DFT results

With a mean-field microkinetic model on r2SCAN+rVV10//rev-vdW-DF2 (worse than guessing on published processes), we obtain for thermal ALD of Ru on Ru(0001) from Ru(Me-amd)2(CO)2, then O2, then CH3OH (doses: 10 Pa for 2 s then 100 Pa for 10 s then 100 Pa for 10 s, with 5 s purges, Me-amd: N,N'-dimethylacetamidinate) (remark: this model missed its lab check; the model has no sink for the precursor's carbon, so any that stays limits growth; self-limited growth) a net Ru growth per cycle at 300 °C of 3.1 atoms/nm² and a net Ru growth per cycle at 400 °C of 1.9 atoms/nm².